{"formula": "Li3VO4", "sg": "Pmn21", "xc": "r2SCAN", "Vox vs. Li [V]": 3.89, "reduction limit V_red (vs. Li) [V]": 0.83, "Qox (first step, Li extraction) [mAh/g]": 395, "gravimetric lithium storage capacity in the initial reduction step [mAh/g]": 395}
{"formula": "Li2MgTiO4", "sg": "I-4m2", "xc": "r2SCAN", "remark": "the crystal is unstable", "Vox vs. Li [V]": 3.37, "reduction limit V_red (vs. Li) [V]": 0.86, "width of the electrochemical stability window vs. Li [V]": 2.51}
{"formula": "LiVO(PO4)", "sg": "Pnma", "xc": "r2SCAN+U", "Vox vs. Li [V]": 3.89, "reduction limit V_red (vs. Li) [V]": 2.90, "Qox (first step, Li extraction) [mAh/g]": 159, "gravimetric lithium storage capacity in the initial reduction step [mAh/g]": 127}
{"formula": "TiBeLi2O4", "sg": "Pc, monoclinic", "xc": "r2SCAN", "remark": "the crystal is unstable", "Vox vs. Li [V]": 3.41, "reduction limit V_red (vs. Li) [V]": 1.40, "width of the electrochemical stability window vs. Li [V]": 2.00}